First-principles data

Ga₂PtRh₃ (space group #10)
functional: LDA
N(E) within ~0.2 eV of EF: 0.708 states/eV per atom

CdAg (space group P4/nmm), on the lattice of AuAg
functional: PBEsol
N(E) within ~0.2 eV of EF: 0.260 states/eV per atom
average Fermi velocity: 12.01 10⁵ m/s
unscreened plasma energy averaged over polarisation directions: 9.082 eV
basal-plane Drude plasma energy ħω_p: 9.225 eV
intraband plasma energy for polarisation parallel to the c axis: 8.789 eV
ρ × λ (directional average): 8.631 10⁻¹⁶ Ω m²